DFT results

Crystal, System, Theory, Remark, Result
"interfacial Hf in the Cu(111)/Al2O3(0001) coincidence interface (alpha polymorph of Al2O3, Al-terminated)", "0.72 nm² of interface per solute atom, surface cell ratio 13:4, relative rotation 13.9°, residual Al2O3 strain -4.2% / -4.2%", r²SCAN, "not checked against measurements; an idealized interface, with no sites tried inside the Al2O3; the cell's two interfaces act on each other across the thin layer", segregation energy at the preferred site with respect to the substitutional position in bulk Cu (negative = exothermic) -2.26 eV
wurtzite-type AlN with yttrium substituted on 8.33% of the cation sites, "film orientation (0001), biaxial strain -1%, one Al44Y4N48 SQS, switching path: uniform, via layered hexagonal", GGA-PBEsol, not checked against measurements, "energy barrier for polarization reversal 442.2 meV per formula unit; energy of the polarization-reversed state with respect to the starting state, for a fixed dopant arrangement 0.5 meV per formula unit"